First-principles data

orthorhombic TiNbP (Pnma, no. 62) | r2SCAN | mean Bader charge on titanium atoms: 1.10 e | mean Bader charge on niobium atoms: 0.76 e | mean Bader charge on phosphorus atoms: -1.86 e